Computed values

single Ti adatom on monolayer WS₂; r²SCAN+rVV10 (remark: this method missed its lab check on metal adatoms; the program warned about an electronic state; one such structure, met by chance); adsorption energy from the free atom, once it has entered or rearranged the surface -2.673 eV
4H-SiC in P63mc, Gd on C's site, 4H polytype, quasi-cubic (k) C site, charge +2, 1 unpaired electron, Gd relaxed off the site, no free-carrier scattering, 1e20 defects/cm³, 300 K, relaxation-time approximation; r²SCAN + T-matrix and Boltzmann transport (remark: this method missed its lab check on dopants that give free carriers; the defect's scattering is probably a little low; leaves out scattering by the defect's spin or reorientation; may not be converged in the phonon mesh); phonon frequency at 50% thermal conductivity accumulation 2.6 THz; phonon MFP at 50% thermal conductivity accumulation 340 nm
AlAs, O replacing As paired with Si replacing Al, most stable geometry for each charge state; r2SCAN meta-GGA (remark: not checked against measurements); Ω_rel at q = 0 -26.2 Å3; dE_f/dε for biaxial strain in the (001) plane, tension positive, q = 0 130 meV/%; strain sensitivity of the defect formation energy under [110] uniaxial tensile stress, signed minimum over orientations (q = 0) 0 meV/%; highest slope of formation energy vs. tensile strain among defect orientations, uniaxial stress along [110], charge 0 128 meV/%
bare Ir(111), ordered monolayer of the amine C18H39N (R-NH2 → RNH2*, R = octadecyl), 4.49 molecules per nm², 2 per cell; rev-vdW-DF2 (remark: this kind of calculation missed its lab check; such tilts were far too large); average chain tilt angle with respect to the surface normal 38 °
second transition state in the aqueous cleavage of the Si-N bond of SiCl(OH)2-NHSiH3 (a cluster model of nitride with leftover Cl) by water (helped by NH3), 3 further explicit waters, etchant at 1 mol/L, associative path; at this point: H transfer; B3LYP-D4/C-PCM; distance between the central Si and the leaving N 1.901 Å; magnitude of the imaginary wavenumber 986 cm⁻¹
a-InGaZnO (In:Ga:Zn = 2:3:1), In atom (with a share of the trapped electrons; neighbours O at 2.17, 2.21, 2.23 and 2.28 Å; nearest metal In at 2.85 Å; 1.71 Å from the defect) at an O vacancy (charge 0; the missing O was bonded to 3 In and 1 Ga; nearest metals In at 1.7 Å, In at 2.3 Å, Ga at 2.5 Å, Ga at 2.8 Å and In at 2.8 Å); r²SCAN ΔSCF (remark: not checked against measurements; a learned potential made the glass); In 3d chemical shift in binding energy, referenced to the average of all In sites in the defect-free film -0.44 eV
near-interface Ge dangling bond with three Ge back-bonds at GeO₂/Ge(110), 0.9 Å into the Ge from interface 1, total charge 0, reaction: Ge• + H2 → Ge-H + H; LC-ωPBE (remark: one path at one site in one model; the released atom ends up bonded, not free; may include a change elsewhere in the stack; not checked against measurements); initial-state energy relative to the isolated neutral dangling bond and gas-phase H₂ 0.09 eV; transition-state energy relative to the isolated neutral dangling bond and gas-phase H₂ 1.50 eV; EFS relative to neutral DB + H₂(g) -0.04 eV
gaseous ZnCl(NC4H8), name: chloro(pyrrolidino)zinc; binary-encounter-Bethe (BEB) theory on G0W0 levels//ωB97X-D3(BJ) (remark: not checked against measurements); total electron impact ionisation cross-section at 70 eV 19.2 Å²; total electron impact ionisation cross-section at 100 eV 18.9 Å²; total electron impact ionisation cross-section at 200 eV 15.5 Å²; total electron impact ionisation cross-section at 500 eV 9.47 Å²; total electron impact ionisation cross-section at 1000 eV 5.88 Å²
the reaction W(C2H4)Cl5* → WCl5* + C2H4* on W(110); RPBE//rev-vdW-DF2 (remark: this method puts whole depositions too far uphill); reaction energy relative to isolated adsorbed species, without coadsorbate interactions -2.83 eV
SnO₂ (P42/mnm) heavily doped with Se to 1.7×10²¹ cm⁻³ (3.12% substitution of O), dopants neutral and periodically arranged, cell fixed at undoped r2SCAN, Wyckoff site symmetry m, no SOC; HSE06 on r²SCAN geometries (remark: not checked against measurements; another form is close in energy, and other methods may prefer it); calculated mean position of the second-lowest impurity band in the band gap with respect to the valence band top 1.07 eV; calculated E_min − E_VBM of the second-lowest impurity band in the gap 1.03 eV; calculated top of the second-lowest impurity band in the gap above the valence band edge 1.10 eV; filled fraction of the second-lowest in-gap dopant band 100 %; Se site projection of the second-lowest in-gap defect band 49 %; selenium-neighbour weight of the 2nd-lowest impurity band in the gap 6 %
third transition state in the aqueous cleavage of the Si-Si bond of Si(OSiH3)2(SiH3)-SiH3 (a cluster model of silicon under its native oxide) by F⁻, 3 further explicit waters, etchant at 1 mol/L, associative path; at this point: Si-O forms; B3LYP-D4/C-PCM; Si–Si_LG distance (LG: leaving group) 4.297 Å; magnitude of the imaginary wavenumber 80 cm⁻¹; length of the forming Si–O bond 2.256 Å; angle between the forming bond and the leaving-group bond 52 °
β-Si3N4(0001) with 6.0 NH2 and 6.0 NH per nm², reaction N-WCl4* + NH3 + NH3 → N-WCl3(NH2)* + NH3·HCl (co-reactant's ligand exchange; following N-H* + WCl5 → N-WCl4* + HCl; the grafted W is bonded to one N of the surface; one surface proton has also moved), 1.50 nm² cell; RPBE//r²SCAN+rVV10 (remark: not checked against measurements); ΔE_coads, both molecules before reaction, negative means bound -0.57 eV; reaction energy to the adsorbed product state, referenced to the separated reactants, before desorption 0.03 eV
amorphous In-Ga-O with In:Ga = 1:2, Ga atom (bonded to 4 O; 3.80 Å from the defect) at interstitial H (charge -1; as H on metal; nearest metals Ga at 1.7 Å, In at 1.9 Å, In at 2.4 Å, Ga at 2.9 Å and Ga at 3.4 Å); r2SCAN meta-GGA (remark: not checked against measurements; a learned potential made the glass; usually not the lowest form at this charge; without the cell's charged background, about 0.2 eV higher per unit of positive charge; with the core hole its sign may differ); initial-state Ga 1s core-level binding energy shift relative to the Ga average in the defect-free film 0.08 eV; initial-state ΔBE(Ga 1s) vs. the same atom without the defect -0.21 eV
the gas-phase dissociation VCp(OH)⁺ → V(OH) + Cp⁺; ωB97M-V//ωB97X-D3(BJ) (remark: not checked against measurements; unsure, as CCSD(T) disagrees); dissociation energy D_0 5.99 eV
H/Si(100)-(2×1) at 1 ML coverage (one H on each dimerized Si), band of the skeletal bend at N bonded to two C and Mo (mixed with the skeletal bend at Mo bonded to three N and Si; Mo-N stretch of N bonded to two C and Mo; one mode per cell) at the reacting site after the step Si-H* + Mo(NtBu)2(NMe2)2 → Si-Mo(NtBu)2(NMe2)* + HNMe2, computational cell 1.2 nm² in area; DFT (PBEsol) (remark: not checked against measurements; the product may have lower forms; less sure, as it couples to atoms that were held); IR intensity per cell from the dynamic dipole normal to the surface 0.0 km/mol
bare GaAs(110), reaction Sb(CH3)3(g) → Sb(CH3)2* + CH3* (dissociative adsorption; Sb(CH3)2 goes to the As atom and CH3 to the Ga atom) at two top atoms that face each other across a trough (bare Ga and bare As), slab model with a 1.35 nm² lateral cell; RPBE//r²SCAN+rVV10 (remark: r2SCAN+rVV10 missed its lab check on barriers; a higher saddle may lie on the way); transition-state energy relative to the adsorbed state 1.40 eV; transition-state energy relative to the separated reactants 1.27 eV; reverse activation barrier Ea(rev) 0.95 eV